Calculated properties

Task: estimate the r²SCAN result for MnGa<sub>12</sub> in No. 204 (remark: doubtful).
Answer: longitudinal speed of sound in a polycrystal 3.550 km/s, transverse speed of sound in a polycrystal 1.767 km/s and elastic Debye temperature 229.7 K

Task: estimate the PBEsol result for ZnIn<sub>2</sub>Se<sub>3</sub>S in No. 8.
Answer: longitudinal speed of sound in a polycrystal 3.601 km/s, transverse speed of sound in a polycrystal 2.000 km/s and elastic Debye temperature 224.5 K

Task: estimate the r²SCAN result for GdPd<sub>2</sub>Ge<sub>2</sub> in No. 69.
Answer: longitudinal speed of sound in a polycrystal 4.351 km/s, transverse speed of sound in a polycrystal 2.099 km/s and elastic Debye temperature 266.0 K

Q: What does WC give for Sr<sub>2</sub>RuH<sub>6</sub> in No. 225?
A: The longitudinal speed of sound in a polycrystal is 4.794 km/s, the transverse speed of sound in a polycrystal is 2.838 km/s and the elastic Debye temperature is 409.9 K.

Q: What does PBEsol give for MgZn<sub>3</sub>S<sub>2</sub>TeSe in No. 6?
A: The longitudinal speed of sound in a polycrystal is 4.515 km/s, the transverse speed of sound in a polycrystal is 2.288 km/s and the elastic Debye temperature is 269.1 K.

Task: estimate the PET-OMat-S (machine-learned potential) result for A15 Ta<sub>3</sub>Si.
Answer: longitudinal speed of sound in a polycrystal 4.635 km/s, transverse speed of sound in a polycrystal 2.389 km/s and elastic Debye temperature 310.5 K

Q: What does MACE-MPA-0+D3(BJ) (machine-learned potential) give for LiCaCoH6 in F-43m?
A: The longitudinal speed of sound in a polycrystal is 6.254 km/s, the transverse speed of sound in a polycrystal is 3.666 km/s and the elastic Debye temperature is 599.0 K.

Task: estimate the PBEsol result for Ti<sub>3</sub>VRu<sub>8</sub>Ni<sub>4</sub> in No. 139.
Answer: longitudinal speed of sound in a polycrystal 6.503 km/s, transverse speed of sound in a polycrystal 3.487 km/s and elastic Debye temperature 495.6 K

Task: estimate the PBEsol result for CrFe4Ir4 in I4/mmm (remark: doubtful).
Answer: longitudinal speed of sound in a polycrystal 5.027 km/s, transverse speed of sound in a polycrystal 3.092 km/s and elastic Debye temperature 439.0 K

Q: What does PBEsol give for MnPtCu<sub>2</sub> in No. 139?
A: The longitudinal speed of sound in a polycrystal is 4.742 km/s, the transverse speed of sound in a polycrystal is 2.385 km/s and the elastic Debye temperature is 340.4 K.

Task: estimate the PBEsol result for Co<sub>7</sub>Cu in No. 44.
Answer: longitudinal speed of sound in a polycrystal 6.272 km/s, transverse speed of sound in a polycrystal 3.317 km/s and elastic Debye temperature 504.2 K

Q: What does PET-OMAD-S (machine-learned potential) give for ordered Sn<sub>0.6</sub>Si<sub>0.2</sub>Ge<sub>0.2</sub> in No. 74?
A: The longitudinal speed of sound in a polycrystal is 3.878 km/s, the transverse speed of sound in a polycrystal is 2.020 km/s and the elastic Debye temperature is 219.2 K.

Task: estimate the HSE06 result for ScMo2AlIn3 in Fmm2.
Answer: longitudinal speed of sound in a polycrystal 5.338 km/s, transverse speed of sound in a polycrystal 2.954 km/s and elastic Debye temperature 367.1 K

Task: estimate the PET-MAD-S 1.6 (machine-learned potential) result for AgCuSn in No. 216.
Answer: longitudinal speed of sound in a polycrystal 3.536 km/s, transverse speed of sound in a polycrystal 1.534 km/s and elastic Debye temperature 192.6 K

Task: estimate the rev-vdW-DF2 result for SrPo in Fm-3m.
Answer: longitudinal speed of sound in a polycrystal 3.081 km/s, transverse speed of sound in a polycrystal 1.819 km/s and elastic Debye temperature 175.2 K

Task: estimate the PBEsol result for Sr3Cr2O8 in C2.
Answer: longitudinal speed of sound in a polycrystal 5.482 km/s, transverse speed of sound in a polycrystal 2.841 km/s and elastic Debye temperature 397.1 K